Simulation summary

| Crystal | Space group | Functional | Result |
|---|---|---|---|
| CuAuCdSiTe4 | I-4 | PBEsol | shear modulus (Hill average) 19.70 GPa; Young's modulus (Hill average) 52.82 GPa; highest zone-centre vibration of the computed cell 336.7 cm⁻¹; energy of mixing from Cu2CdSiTe4 and Au2CdSiTe4 in the I-42m structure -0.862 meV/atom; Poisson's ratio (Hill average) 0.341; longitudinal speed of sound in a polycrystal 3.514 km/s |
| lithium metathiogermanate (Li2GeS3) | Cc | r2SCAN | shear modulus (Hill average) 17.34 GPa; Young's modulus (Hill average) 44.87 GPa; Poisson's ratio (Hill average) 0.294; longitudinal speed of sound in a polycrystal 4.887 km/s; transverse speed of sound in a polycrystal 2.639 km/s |
| Cs2MnCl4Br2 | I4/mmm | PET-OMat-S (machine-learned potential) | shear modulus (Hill average) 4.45 GPa; Young's modulus (Hill average) 11.44 GPa; elastic constant C11 17.26 GPa; elastic constant C12 5.43 GPa; elastic constant C13 5.89 GPa; elastic constant C33 11.66 GPa |
| CdMg4S2Te3 | Cm | PBEsol | shear modulus (Hill average) 14.03 GPa; Young's modulus (Hill average) 38.00 GPa; highest zone-centre vibration of the computed cell 339.9 cm⁻¹; Poisson's ratio (Hill average) 0.355; longitudinal speed of sound in a polycrystal 4.056 km/s; transverse speed of sound in a polycrystal 1.925 km/s |
| YRh2Zn3 | P6/mmm | SevenNet-l3i5 (machine-learned potential) | shear modulus (Hill average) 34.29 GPa; Young's modulus (Hill average) 94.30 GPa; elastic constant C11 138.7 GPa; elastic constant C12 101.4 GPa; elastic constant C13 111.5 GPa; elastic constant C33 259.8 GPa |
| MgGeAs2 | I-42d | PET-OMAD-S (machine-learned potential) | shear modulus (Hill average) 24.57 GPa; Young's modulus (Hill average) 64.14 GPa; elastic constant C11 82.32 GPa; elastic constant C12 45.51 GPa; elastic constant C13 43.42 GPa; elastic constant C33 68.18 GPa |
| KNaZn2As2 | P-3m1 | PET-OMat-S (machine-learned potential) | shear modulus (Hill average) 22.86 GPa; Young's modulus (Hill average) 55.30 GPa; elastic constant C11 106.2 GPa; elastic constant C12 27.49 GPa; elastic constant C13 6.56 GPa; elastic constant C33 36.95 GPa |
| TiNiSb | P4/nmm | SevenNet-l3i5 (machine-learned potential) | shear modulus (Hill average) 34.10 GPa; Young's modulus (Hill average) 93.65 GPa; elastic constant C11 138.1 GPa; elastic constant C12 90.70 GPa; elastic constant C13 115.7 GPa; elastic constant C33 263.6 GPa |
| HfIn2Zn | I-4m2 | PET-OMat-S (machine-learned potential) | shear modulus (Hill average) 27.49 GPa; Young's modulus (Hill average) 73.89 GPa; elastic constant C11 98.06 GPa; elastic constant C12 89.36 GPa; elastic constant C13 54.76 GPa; elastic constant C33 118.0 GPa |
| Sc2Mn2Al | Immm | MACE-MPA-0 (machine-learned potential) | shear modulus (Hill average) 34.87 GPa; Young's modulus (Hill average) 92.21 GPa; Poisson's ratio (Hill average) 0.322; longitudinal speed of sound in a polycrystal 5.446 km/s; transverse speed of sound in a polycrystal 2.789 km/s; elastic Debye temperature 363.2 K |
| CsLiO | P4/nmm | PBEsol | shear modulus (Hill average) 12.28 GPa; Young's modulus (Hill average) 29.27 GPa; elastic constant C11 83.90 GPa; elastic constant C12 4.27 GPa; elastic constant C13 4.68 GPa |
| Ca2Al7GaO14 | P1 | SevenNet-0 (machine-learned potential) | shear modulus (Hill average) 42.53 GPa; Young's modulus (Hill average) 112.9 GPa; highest zone-centre vibration of the computed cell 891.6 cm⁻¹; energy of mixing from CaGa4O7 and CaAl4O7 in the C2/c structure -1.144 meV/atom; Poisson's ratio (Hill average) 0.327; longitudinal speed of sound in a polycrystal 7.414 km/s |
| SrCaPb2O6 | Pmc21 | SevenNet-0 (machine-learned potential) | shear modulus (Hill average) 43.80 GPa; Young's modulus (Hill average) 114.9 GPa; Poisson's ratio (Hill average) 0.312; longitudinal speed of sound in a polycrystal 4.731 km/s; transverse speed of sound in a polycrystal 2.475 km/s; elastic Debye temperature 335.6 K |
| Y2SnAlC | P4/mmm | PET-OMat-S (machine-learned potential) | shear modulus (Hill average) 42.00 GPa; Young's modulus (Hill average) 108.0 GPa; elastic constant C11 156.4 GPa; elastic constant C12 27.14 GPa; elastic constant C13 66.06 GPa; elastic constant C33 126.7 GPa |
| Ba4Zn2SbAsBi2 | Cm | PET-OMAD-S (machine-learned potential) | shear modulus (Hill average) 15.66 GPa; Young's modulus (Hill average) 39.35 GPa; Poisson's ratio (Hill average) 0.256; longitudinal speed of sound in a polycrystal 2.814 km/s; transverse speed of sound in a polycrystal 1.612 km/s; elastic Debye temperature 162.0 K |
| Cd3Hg3Se2Te4 | C222 | Stillinger-Weber (force field) | shear modulus (Hill average) 18.90 GPa; Young's modulus (Hill average) 49.79 GPa; highest zone-centre vibration of the computed cell 224.3 cm⁻¹; energy of mixing from Hg3SeTe2 and Cd3SeTe2 in the I-4m2 structure -0.385 meV/atom; Poisson's ratio (Hill average) 0.318; longitudinal speed of sound in a polycrystal 3.178 km/s |